With DFT (r2SCAN), we obtain for O3-NaScO2 (calculated at 300 K) a lattice thermal conductivity within one 100 nm grain (a) of 12 W/(m K), a lattice thermal conductivity within one 100 nm grain (b) of 12 W/(m K) and a lattice thermal conductivity within one 100 nm grain (c) of 4.6 W/(m K).
With DFT (r2SCAN), we obtain for BaAg6O4 (space group Pnna) (at 300 K) a lattice thermal conductivity within one 100 nm grain (a) of 0.49 W/(m K), a lattice thermal conductivity within one 100 nm grain (b) of 0.56 W/(m K) and a lattice thermal conductivity within one 100 nm grain (c) of 0.60 W/(m K).